Simulation summary

r²SCAN+rVV10 run on Pt3Cu8 in C2/m finished: DOS near E_F (about ±0.4 eV) = 0.344 states/eV per atom
PBEsol run on Zr3Pd2Zn7 in C2/m, Y substituting for Zr (15-fold site), 1 in 9 finished: DOS near E_F (about ±0.4 eV) = 0.795 states/eV per atom
PBEsol run on tetragonal ScSe₂Y in P4/mmm finished: DOS near E_F (about ±0.4 eV) = 0.590 states/eV per atom
PBEsol run on orthorhombic AuLa₂ in Pnma, Ni-for-Au substitution, 1 out of 8 finished: DOS near E_F (about ±0.4 eV) = 1.017 states/eV per atom
LDA run on A15 chromium, Mg on a lattice site (12-fold site), 12.5% Mg-doped finished: DOS near E_F (about ±0.4 eV) = 0.801 states/eV per atom
r2SCAN run on hexagonal In₃Zn₂ in P6₃/mmc finished: DOS near E_F (about ±0.4 eV) = 0.352 states/eV per atom
HISS run on Ti2Ni-type Hf₂Rh finished: DOS near E_F (about ±0.4 eV) = 0.630 states/eV per atom
HSE06 run on tetragonal BLaMn₂Si₂ in P4/mmm, neutral missing La atom, 24-atom host supercell finished: DOS near E_F (about ±0.4 eV) = 0.240 states/eV per atom, spin polarisation of the electronic states near the Fermi level = 7.88 %, M_tot per cell = 21.45 Bohr magnetons, largest atomic spin magnetic moment = 2.962 Bohr magnetons
HSE06 run on trigonal C₂Nb₃Sn₂Ti in P3m1, neutral Ti-on-Nb antisite (site 3 of 3), 32-atom host supercell finished: DOS near E_F (about ±0.4 eV) = 0.404 states/eV per atom
optPBE-vdW run on CV2 in P-3m1, O substituting for C, 1 in 9 finished: DOS near E_F (about ±0.4 eV) = 0.600 states/eV per atom
HSE12s run on hexagonal Co₄Rh in P6̄m2 finished: DOS near E_F (about ±0.4 eV) = 0.390 states/eV per atom, spin polarisation of the electronic states near the Fermi level = -29.50 %, largest atomic spin magnetic moment = 2.452 Bohr magnetons
HSEsol run on cubic Pd₁₂W in Im3̄, Co-for-Pd substitution, 1 out of 24 finished: DOS near E_F (about ±0.4 eV) = 0.565 states/eV per atom, spin polarisation of the electronic states near the Fermi level = -4.81 %, M_tot per cell = 3.217 Bohr magnetons, largest atomic spin magnetic moment = 2.616 Bohr magnetons